Simulation summary

Calculations on monoclinic AlPtCa₂O₆ in No. 14 with r²SCAN yield a 1D u_rms(Ca) at 0 K of 0.047 angstrom, a 1D u_rms(Pt) at 0 K of 0.024 angstrom, a 1D u_rms(Al) at 0 K of 0.044 angstrom and a 1D u_rms(O) at 0 K of 0.054 angstrom.
With r²SCAN, we obtain for Cu2HgSnSeS3 in Cm (at 300 K) a lattice thermal conductivity along the a axis within a single 100 nm grain of 1.2 W/(m K), a b-axis lattice thermal conductivity of a single 100 nm grain of 1.2 W/(m K) and a phonon thermal conductivity in the c direction inside one 100 nm grain of 0.95 W/(m K).